Simulation summary

With r2SCAN, we obtain for B1 Bi1 Zr2 (P63/mmc) a nearest-neighbour Zr–B distance of 2.41 Å and a nearest-neighbour Zr–Bi distance of 3.13 Å.
With r2SCAN+rVV10, we obtain for Cr2 K5 S6 (Cc) a nearest-neighbour Cr–S distance of 2.14 Å and a nearest-neighbour K–S distance of 3.04 Å.